First-principles data

bare Mo(110), surface Mo atom (bonded to 10 Mo, and to N and Hf of the adsorbate; 0.1 Å above the adsorbate-free surface's top heavy atom) beside intact adsorbed Hf(NMe2)4, coverage 0.89 per nm²
functional: r²SCAN on r²SCAN+rVV10 geometries
Bader charge of Mo (ground state): 0.07 e
Bader charge of Mo (with the core hole, counting its charge): -0.38 e